Calculated properties

According to r²SCAN, Si8Ge7C (space group F-43m) has a density of states within about 0.4 eV of the Fermi energy of 0.067 states/eV per atom.

At the optB88-vdW level, SiSn (space group P6_3mc) shows an elastic stiffness c44 of 28.98 GPa, an isotropic Poisson ratio (VRH) of 0.231, a Vickers hardness predicted by an empirical model of 5.485 GPa, a speed of sound (longitudinal, polycrystalline) of 4.868 km/s, a speed of sound (shear waves, polycrystal) of 2.880 km/s and a Debye temperature from elastic wave velocities of 313.4 K.

According to HSE06@PBE, Zr2GeSiO8 (space group I-4) has a calculated E_gap of 6.0 eV.

According to GGA-PBE, TiSiC2 (space group P63mc) has an E_f of -0.1 eV/atom.